Computed values

monoclinic zirconium platinum silicide Zr₃Pt₂Si₄ (C2/m)
functional: revTPSS
volume: 16 Å³/atom

ZrPt6Ag (P4/mmm)
functional: MS-PBEl
volume: 16 Å³/atom